NbMo3S7Se (P3m1) by GFN1-xTB (tight binding) (remark: doubtful: it relaxed to a cell whose proportions differ from the given one's by over 8%) → density of states within about 0.4 eV of the Fermi energy 0.259 states/eV per atom
Ge3N2P2 (Pm), +2% biaxial strain in the (001) plane, other dimensions held by GGA-PBE → density of states within about 0.4 eV of the Fermi energy 0.146 states/eV per atom, mean in-plane stress (negative in compression) 3.788 GPa
hexagonal Mo3 Re1 S8 (#187), +4.5% shear strain between [1-100] and [11-20] by GGA-PBE → density of states within about 0.4 eV of the Fermi energy 0.257 states/eV per atom
tetragonal Br2 Cu3 O4 Sr2 (#139), -0.5% uniaxial strain along [001] by GGA-PBEsol → density of states within about 0.4 eV of the Fermi energy 0.251 states/eV per atom, spin polarization near the Fermi level 9.97 %, maximum local spin moment 0.458 μB, strain energy 0.102 meV per atom, longitudinal stress in uniaxial tension (+) or compression (−) -0.201 GPa
trigonal Mo3 O1 (#163), at 1.5 GPa by GGA-PBE → density of states within about 0.4 eV of the Fermi energy 0.794 states/eV per atom
hexagonal C2 W1 (#194), on the lattice of WB2 by GGA-PBE → density of states within about 0.4 eV of the Fermi energy 0.476 states/eV per atom
tetragonal Co4 Pt1 Ru1 Si6 (#121) by GGA-PBEsol → density of states within about 0.4 eV of the Fermi energy 0.658 states/eV per atom
rhombohedral Co1 Ni1 Si4 (#166), -2% biaxial strain in the (10-10) plane by GGA-PBEsol → density of states within about 0.4 eV of the Fermi energy 0.197 states/eV per atom, strain energy 10.83 meV per atom, mean in-plane stress (negative in compression) -6.999 GPa
orthorhombic B6 Mo5 (#65), on the lattice of Ta5B6 by r2SCAN+rVV10+SOC → density of states within about 0.4 eV of the Fermi energy 0.447 states/eV per atom
TiTaNbRu3 (Pmm2), at 2 GPa by r2SCAN meta-GGA → density of states within about 0.4 eV of the Fermi energy 0.732 states/eV per atom
monoclinic Al6 Nb1 Ta1 (#12), +2.4% uniaxial strain along [001], other dimensions held by GGA-PBEsol → density of states within about 0.4 eV of the Fermi energy 0.179 states/eV per atom, strain energy 7.356 meV per atom, longitudinal stress in uniaxial tension (+) or compression (−) 6.236 GPa
Cu2SnS3 (Cm), +2% uniaxial strain along [100], other dimensions held by GGA-PBEsol → density of states within about 0.4 eV of the Fermi energy 0.368 states/eV per atom, strain energy 2.348 meV per atom, longitudinal stress in uniaxial tension (+) or compression (−) 2.027 GPa
orthorhombic Mo2 Te8 Ti1 W1 (#25), +1.5% biaxial strain in the (010) plane by r2SCAN+rVV10 → density of states within about 0.4 eV of the Fermi energy 0.329 states/eV per atom
tetragonal Lu1 P2 Pt4 (#136) by SCAN → density of states within about 0.4 eV of the Fermi energy 0.289 states/eV per atom
monoclinic C5 Ge1 Si5 Sn1 (#8) by optB86b-vdW → density of states within about 0.4 eV of the Fermi energy 0.150 states/eV per atom
cubic Mn2 Se4 Zn1 (#227) by GGA-PBE → density of states within about 0.4 eV of the Fermi energy 0.445 states/eV per atom, spin polarization near the Fermi level 60.41 %, maximum local spin moment 3.767 μB